monoclinic Hf2Ni2Si3 (P2_1/m, No. 11), As replacing Si (3-fold site), 1 out of 12 by BEEF-vdW -> DOS within ~0.4 eV of EF 0.424 states/eV per atom
RhPtGe (F-43m) by DFT-HSE06 -> DOS within ~0.4 eV of EF 0.282 states/eV per atom
rhombohedral In3Se4 (R-3m, No. 166), Sr replacing In (3-fold site), 1 out of 12 by r²SCAN+D3(BJ) (remark: doubtful) -> DOS within ~0.4 eV of EF 0.176 states/eV per atom
Zr2S3Te (C2/m), neutral S vacancy (site 1 of 3), 36-atom cell by rVV10 -> DOS within ~0.4 eV of EF 0.360 states/eV per atom
hexagonal Pt2Si3 (P6_3/mmc, No. 194), Au replacing Si (4-fold site), 1 out of 18 by r²SCAN+rVV10 -> DOS within ~0.4 eV of EF 0.252 states/eV per atom
orthorhombic MoO10Rh2W (Pmm2, No. 25) by DFT (LDA) -> DOS within ~0.4 eV of EF 0.368 states/eV per atom, maximum site-projected spin moment 0.000 μB
Sn3Ge4Si5 (P1), neutral Ge vacancy (site 4 of 4), 24-atom cell by HSEsol -> DOS within ~0.4 eV of EF 0.155 states/eV per atom
monoclinic CGe2Si3Sn2 (Pm, No. 6) by SG4 -> DOS within ~0.4 eV of EF 0.136 states/eV per atom
tetragonal Ga4La2PtZn3 (P-4m2, No. 115), neutral Zn self-interstitial, supercell size: 30 atoms by DFT-PBEsol -> DOS within ~0.4 eV of EF 0.373 states/eV per atom
NbS3-I (P-1) by rVV10 -> DOS within ~0.4 eV of EF 0.181 states/eV per atom
tetragonal Fe2S2Tl (I4/mmm, No. 139), Ni replacing Fe, 1 out of 10 by DFT-PBEsol -> DOS within ~0.4 eV of EF 0.645 states/eV per atom
tetragonal Te4Ti5 (I4/m, No. 87), Co replacing Ti (12-fold site), 6.67% Co-doped by DFT-r2SCAN -> DOS within ~0.4 eV of EF 0.695 states/eV per atom, spin polarization near EF -1.25 %, net spin magnetic moment per cell 2.455 μB, maximum site-projected spin moment 1.840 μB
orthorhombic NO2Zr6 (Pnnm, No. 58), neutral N monovacancy, supercell size: 36 atoms by DFT-r2SCAN -> DOS within ~0.4 eV of EF 0.535 states/eV per atom
CaAuZn2Ge (I4mm) by DFT-PBEsol -> DOS within ~0.4 eV of EF 0.334 states/eV per atom
tetragonal AlCaSiZn2 (I-4m2, No. 119), neutral Zn-on-Si antisite defect, supercell size: 25 atoms by DFT-r2SCAN -> DOS within ~0.4 eV of EF 0.241 states/eV per atom
triclinic Ag3BaSb2 (P-1, No. 2) by BEEF-vdW -> DOS within ~0.4 eV of EF 0.241 states/eV per atom
hexagonal Mo3S6Se2Ta (P-6m2, No. 187) by HSE06+D3(BJ) -> DOS within ~0.4 eV of EF 0.164 states/eV per atom
hexagonal Al5Co2 (P6_3/mmc, No. 194) by vdW-DF -> DOS within ~0.4 eV of EF 0.279 states/eV per atom
Ti2IrSi2 (P4/mbm) by HISS -> DOS within ~0.4 eV of EF 0.271 states/eV per atom
hexagonal Al3Ba5Ga2Sn (P-6m2, No. 187) by HSE12 -> DOS within ~0.4 eV of EF 0.259 states/eV per atom, VRH shear modulus G 25.14 GPa, modulus of elasticity (Hill average) 60.42 GPa, elastic modulus C11 69.61 GPa, elastic modulus C12 16.05 GPa, elastic modulus C13 16.04 GPa
hexagonal S4V3 (P6_3/m, No. 176), Cl replacing S (4-fold site), 1 out of 16 by OFR2 -> DOS within ~0.4 eV of EF 0.493 states/eV per atom
trigonal Mo3S6Se2Sn (P3m1, No. 156), neutral Mo monovacancy (site 3 of 3), supercell size: 36 atoms by rVV10 -> DOS within ~0.4 eV of EF 0.287 states/eV per atom
orthorhombic Ga2NbTa3 (Amm2, No. 38) by DFT-r2SCAN -> DOS within ~0.4 eV of EF 0.765 states/eV per atom, mixing energy relative to Nb2Ga and Ta2Ga in the I4/mmm structure -0.400 meV per atom
tetragonal Ge2LaRh4 (P4_2/mnm, No. 136) by optB88-vdW -> DOS within ~0.4 eV of EF 0.713 states/eV per atom
orthorhombic IrNZr3 (Cmcm, No. 63) by DFT-r2SCAN -> DOS within ~0.4 eV of EF 0.542 states/eV per atom
cubic Cu4NbPd (F-43m, No. 216), neutral Cu-on-Nb antisite defect, supercell size: 24 atoms by DFT-HSE06 -> DOS within ~0.4 eV of EF 0.340 states/eV per atom
MgAu5Al (P4/mmm) by DFT-r2SCAN -> DOS within ~0.4 eV of EF 0.270 states/eV per atom
LaRhAsO (P4/nmm), Sb substituting for As, 1 in 8 by DFT-r2SCAN -> DOS within ~0.4 eV of EF 0.455 states/eV per atom
tetragonal B2FeMnSc (I-4m2, No. 119), neutral Mn-on-Sc antisite defect, supercell size: 25 atoms by DFT-PBEsol -> DOS within ~0.4 eV of EF 0.610 states/eV per atom, spin polarization near EF 20.81 %, net spin magnetic moment per cell 17 μB, maximum site-projected spin moment 3.129 μB
rhombohedral C2Hf3Zr (R-3m, No. 166) by r²SCAN+SOC -> DOS within ~0.4 eV of EF 0.534 states/eV per atom
monoclinic La2Sn5 (P2/m, No. 10), Hf replacing La (12-fold site), 1 out of 8 by DFT-PBEsol -> DOS within ~0.4 eV of EF 0.495 states/eV per atom
tetragonal CoFe3 (P4/nmm, No. 129), neutral Fe monovacancy (site 1 of 3), supercell size: 32 atoms by DFT-PBEsol -> DOS within ~0.4 eV of EF 0.792 states/eV per atom, spin polarization near EF -12.52 %, net spin magnetic moment per cell 71.11 μB, maximum site-projected spin moment 2.666 μB